When hexagonal Ti6Si2B(0001) surface (P-62m) (Ti3B termination above Ti3Si2) is calculated with r²SCAN, the workfunction is 2.98 eV. When hexagonal TbAuIn(10-10) surface (P-62m) (In termination above Au) is calculated with r²SCAN, the workfunction is 4.41 eV. When hexagonal BaV6O11(10-11) surface (P6_3/mmc) (a half-occupied layer of O termination above V, BaO2 and 3 V) is calculated with r²SCAN, the workfunction is 3.08 eV. When the (100) surface of Y2MoCrSi2C (Cm) (ending in Y over C) is calculated with r²SCAN, the workfunction is 2.33 eV. When orthorhombic NbRhGe(100) surface (Pnma) (Nb termination above Rh) is calculated with r²SCAN, the workfunction is 3.42 eV. We ran r²SCAN on the (110) surface of Zr4RhIr (I422) (ending in Zr over RhIr) and found that its workfunction is 3.47 eV. When triclinic Eu8In3(010) surface (P-1) (In termination above 2 Eu) is calculated with r²SCAN, the workfunction is 2.92 eV. We ran r²SCAN on the (20-1) surface of Ta5Se8 (C2/m) (ending in half a plane of Ta over Se) and found that its workfunction is 4.13 eV. When the (100) surface of Hf4TiN5 (I4/m) (ending in half a plane of TiN over HfN) is calculated with r²SCAN, the workfunction is 2.87 eV. When the (110) surface of Nb2O3 (C2/c) (ending in O over O and Nb) is calculated with r²SCAN, the workfunction is 4.12 eV. We ran r²SCAN on triclinic Ni7PdSi8(010) surface (P-1) (Ni termination above Si, Si, Ni, Si and Pd) and found that its workfunction is 4.75 eV. We ran r²SCAN on orthorhombic Pt3Ge2(100) surface (Cmcm) (Pt3Ge2 termination above Pt3Ge2) and found that its workfunction is 4.93 eV. When Ta6Co16Si7 G phase(111) surface (3 Si termination above Co) is calculated with r²SCAN, the workfunction is 4.77 eV. We ran r²SCAN on monoclinic InIrO4(100) surface (P2_1/c) (a half-occupied layer of O termination above O and Ir) and found that its workfunction is 6.82 eV. When monoclinic argentic oxide(111) surface (P2_1/c) (O termination above 2 Ag) is calculated with r²SCAN, the workfunction is 5.88 eV. We ran r²SCAN on rhombohedral Rh3Se8(11-20) surface (R-3) (Se termination above Se and Rh2Se2) and found that its workfunction is 5.09 eV.